Computed values

## reaction SiN(C(CH3)(NCH3))(CH3)* → Me-amd* + Si* on Ni/Si-terminated NiSi(010) (axes b < a < c), Me-amd: N,N'-dimethylacetamidinate
rev-vdW-DF2 results
N-Si bond length in the transition state (breaking bond): 2.15 angstrom
imaginary frequency of the transition state (magnitude, rigid slab): 38 cm-1
net charge on the adsorbate at the saddle point (Bader partitioning): -0.30 e
zero-point energy correction to the forward activation energy: -0.04 eV